Calculated properties

| compound | space group | theory | result |
|---|---|---|---|
| MoNbZr | P4/nmm | r2SCAN+rVV10 | theoretical density 8.34 g cm⁻³; energy relative to competing phases 71 meV/atom; cohesive energy of the solid 6.27 eV atom⁻¹; DOS at E_F 1.12 per eV per atom |
| Cr2Mn3Si3O12 | Ia-3d | r2SCAN+U | G 78 GPa; elastic modulus 204 GPa |
| Pt2Mn | I41/amd | DFT-r2SCAN | ratio of the second-largest to the largest principal plasma energy 1; solar absorptance of a flat surface 35 %; light transmittance τ_v of a layer of thickness 10 nm under daylight illumination 16 %; LSPR quality factor −ε′/ε″ (λ = 633 nm) 0.11; reflectance at 633 nm 61 %; difference in reflectivity between polarization directions at a wavelength of 633 nm 12 points |
| Cd4TeSe3 | Pmm2 | derived from AMSET without the carriers' screening of phonons (r2SCAN's bands fitted to HSE06's, with spin-orbit coupling), and from the phonons' Boltzmann equation (r2SCAN+rVV10) | peak n-type ZT at room temperature with the calculated lattice thermal conductivity 0.0212 |